Calculated properties

| formula | case | theory | remark | result |
|---|---|---|---|---|
| a-SiO2 (4.1 OH/nm²) | etch step (*O)2Si(OH)2 + H2O(g) → (*O)Si(OH)3 + *OH (H2O breaking the Si-O back bond; once the site has reacted with 1 H2O), reacting Si initially has O nearest neighbors at 1.62, 1.63, 1.63 and 1.64 Å and loses its bond to the one at 1.63 Å, 1.45 nm² cell | r²SCAN+rVV10 | one patch of a glass that a learned potential made; one site of one small amorphous model; the surface is metastable, as it has a lower form; charges from the smooth valence density | Bader effective charge of the reacting Si atom at the reaction's saddle point 3.23 e; Bader effective charge of the reacting H atom at the reaction's saddle point 0.68 e |
| amorphous Si3N4, surface groups: 4.3 NH2/nm² + 4.3 NH/nm² | reaction Ru(tmm)(CO)3 → RuC7H6O3(NH2)* (in which the surface's Si-N bond parts, with what it took from the surface in brackets; Ru(tmm)(CO)3 = tricarbonyl(trimethylenemethane)ruthenium), 1.16 nm² supercell | r²SCAN+rVV10 | one patch of a glass that a learned potential made; the slab has a lower form | atoms-in-molecules (AIM) charge of the reacting Si atom at the transition state 3.19 e; atoms-in-molecules (AIM) charge of the reacting N atom at the transition state -1.26 e; atoms-in-molecules (AIM) charge of the reacting C atom at the transition state 0.99 e; atoms-in-molecules (AIM) charge of the reacting O atom at the transition state -1.28 e |
| otherwise H-covered 4H-SiC(000-1) | reaction SiH4(g) → SiH3* + H* (dissociative adsorption) at two neighbouring top atoms (bare C and bare C), 0.98 nm² surface cell | r²SCAN+rVV10 | its electronic state is in doubt | Bader partial charge of the reacting silicon atom at the transition state 2.63 e; Bader partial charge of the reacting hydrogen atom at the transition state -0.56 e |